{"compound": "gas-phase ligand exchange Rh(Me-amd)(CO)2 + Si2H6 → RhH(CO)2 + CH3NC(CH3)N(CH3)SiH2SiH3", "system": "Me-amd: N,N'-dimethylacetamidinate", "method": "transition-state theory with Eckart tunneling on ωB97M-V//ωB97X-D3(BJ)", "remark": "not checked against measurements", "base-10 logarithm of the high-pressure-limit probability of reaction per collision at 100 °C": -11.6, "base-10 logarithm of the high-pressure-limit probability of reaction per collision at 200 °C": -10.4, "base-10 logarithm of the high-pressure-limit probability of reaction per collision at 300 °C": -9.6, "base-10 logarithm of the high-pressure-limit probability of reaction per collision at 400 °C": -9.0}
{"compound": "gas-phase protolysis Pt(acac)2 + (CH3)3CNH2 → Pt((CH3)3CNH)(acac) + Hacac", "system": "Hacac: acetylacetone (enol), acac: acetylacetonate", "method": "transition-state theory with Eckart tunneling on ωB97M-V//ωB97X-D3(BJ)", "remark": "this method missed its lab check on rates", "base-10 logarithm of the high-pressure-limit probability of reaction per collision at 100 °C": -19.3, "base-10 logarithm of the high-pressure-limit probability of reaction per collision at 200 °C": -15.4, "base-10 logarithm of the high-pressure-limit probability of reaction per collision at 300 °C": -13.6, "base-10 logarithm of the high-pressure-limit probability of reaction per collision at 400 °C": -12.5}